Simulation summary

tetragonal Y4AuZn (#123), (001) biaxial strain, ε = +1.2%
functional: DFT-r2SCAN
N(E) within ~0.2 eV of E_F: 1.295 states/eV per atom
strain energy: 2.499 meV/atom
average in-plane normal stress (+ tensile, − compressive): 1.098 GPa

1T-niobium(IV) selenide, +2.4% [1-100] uniaxial strain
functional: HSE06+D3(BJ)
N(E) within ~0.2 eV of E_F: 0.531 states/eV per atom
Fermi-surface average of v_F: 5.209 10⁵ m/s

LaRu2GeSi (I4mm)
functional: DFT-PBEsol
N(E) within ~0.2 eV of E_F: 0.459 states/eV per atom

cubic HgSnBi2 (#225), under 3 GPa
functional: DFT-HSE06
remark: doubtful
N(E) within ~0.2 eV of E_F: 0.468 states/eV per atom
Fermi-surface average of v_F: 11.60 10⁵ m/s